{"formula": "(111)-oriented Ta3Co surface", "sg": "Pm-3n, #223", "xc": "DFT-r2SCAN", "work function φ [eV]": 3.86}
{"formula": "(11-26)-oriented SrCu2Ga surface", "sg": "R-3m, #166", "xc": "DFT-r2SCAN", "work function φ [eV]": 3.25}
{"formula": "(112)-oriented Fe5Ir surface", "sg": "Cmmm, #65", "xc": "DFT-r2SCAN", "work function φ [eV]": 4.05}
{"formula": "TiV2Mo", "sg": "Immm", "case": "(010) surface", "xc": "DFT-r2SCAN", "work function φ [eV]": 4.58}
{"formula": "(101)-oriented ZrNbSb surface", "sg": "Pnma, #62", "xc": "DFT-r2SCAN", "work function φ [eV]": 3.72}
{"formula": "(131)-oriented C49 ZrSi2 surface", "xc": "DFT-r2SCAN", "work function φ [eV]": 4.27, "experimental value": "ZrSi2 (Cmcm): work function 3.9 eV (approximate mid-value of reported values)"}
{"formula": "(151)-oriented C49 TiSi2 surface", "xc": "r2SCAN+rVV10", "work function φ [eV]": 4.42, "experimental value": "TiSi2 (Fddd): work function 4 eV"}
{"formula": "(110)-oriented A15 V3Co surface", "case": "spin-paired calculation", "xc": "DFT-r2SCAN", "work function φ [eV]": 4.10}
{"formula": "(210)-oriented Pd4GaGe surface", "sg": "Pnma, #62", "xc": "DFT-r2SCAN", "work function φ [eV]": 4.73}
{"formula": "(001)-oriented Sc3PtGe3 surface", "sg": "C2/m, #12", "xc": "DFT-r2SCAN", "work function φ [eV]": 4.42}
{"formula": "(112)-oriented Y4Ga2O surface", "sg": "I4/mmm, #139", "xc": "DFT-r2SCAN", "work function φ [eV]": 3.80}
{"formula": "Ti4N3", "sg": "R-3m", "case": "(10-14) surface", "xc": "DFT-r2SCAN", "work function φ [eV]": 3.08}